Simulation summary

| Crystal | Space group | Method | Remark | Enthalpy of formation [eV/atom] | experiment |
|---|---|---|---|---|---|
| tetragonal Sr6SnSiO2 | P4/mmm | SevenNet-l3i5 (machine-learned potential) | - | -1.41 | - |
| AgInGeSe4 | I-4 | MS2 | doubtful: it includes the strain energy of another functional's geometry | -0.35 | - |
| Tl2NaSbO4 | I-4 | r²SCAN | doubtful: it relaxed to a cell whose proportions differ from the given one's by over 8% | -1.24 | - |
| monoclinic CrTeBr | C2/m | r²SCAN | doubtful: it includes the strain energy of another functional's geometry | -0.81 | - |
| Ta2NbIr3Ga3 | Amm2 | TM | doubtful: it includes the strain energy of another functional's geometry | -0.60 | - |
| orthorhombic ZnSiO3 | Pnma | SevenNet-l3i5+D3(BJ) (machine-learned potential) | - | -2.09 | ZnSiO3 (orthorhombic, Pbca): formation enthalpy = -1232 kJ/mol |
| cubic VWMnGe | F-43m | RPA@PBEsol | not the ground state; doubtful: it includes the strain energy of another functional's geometry | 0.03 | - |
| V2Zr3S3Se7 | P3m1 | MACE-MPA-0 (machine-learned potential) | doubtful: it includes the strain energy of another functional's geometry | -1.04 | - |
| RhInCu2 | Pmm2 | PBEsol | - | 0.00 | - |
| tetragonal Cu2TlIn5P4S4 | I-42m | PBEsol | - | -0.29 | - |
| tetragonal SrVMnP2 | I-4m2 | HSE06 | doubtful: it includes the strain energy of another functional's geometry | -0.90 | - |
| Cs2CdClI3 | Immm | PET-OMat-S (machine-learned potential) | - | -1.40 | - |
| monoclinic C28H32CdO9 | C2 | r2SCAN+D3(BJ) | doubtful: the cell isn't fully relaxed | -0.38 | - |
| tetragonal Ba4Sn | I4/m | PET-OMAD-S (machine-learned potential) | doubtful: it relaxed to a cell whose proportions differ from the given one's by over 8% | -0.30 | - |
| tetragonal Hf3VNi4 | P4/mmm | HSE06 | doubtful: it includes the strain energy of another functional's geometry | -0.30 | - |
| tetragonal Ba4Mg3Al | P4/mmm | r²SCAN | - | -0.06 | - |
| orthorhombic Hg5ZnSe5Te | Pmm2 | r²SCAN | - | -0.30 | - |
| orthorhombic CaPdNi | Imma | SevenNet-0 (machine-learned potential) | - | -0.45 | - |
| trigonal Pt2Ge3 | P-3m1 | BLYP | - | -0.14 | - |
| HgO | F-43m | HSE06 | doubtful: it includes the strain energy of another functional's geometry | -0.13 | HgO (red, Pnma): formation enthalpy = -90.8 kJ/mol (298.15 K) |
| CdI2-type SiS2 | P-3m1 | PET-MAD-S 1.6 (machine-learned potential) | doubtful: it includes the strain energy of another functional's geometry | -0.65 | SiS2 (Ibam): formation enthalpy = -250.6 kJ/mol (298 K) |
| monoclinic BaPb5O6 | C2/m | MS2 | doubtful: it includes the strain energy of another functional's geometry | -1.33 | - |
| trigonal In2Al6As7Sb | P3m1 | LDA | doubtful: it includes the strain energy of another functional's geometry | -0.33 | - |
| ZrSnPt3Se10 | P3m1 | PET-OMat-S (machine-learned potential) | doubtful: it includes the strain energy of another functional's geometry | -0.57 | - |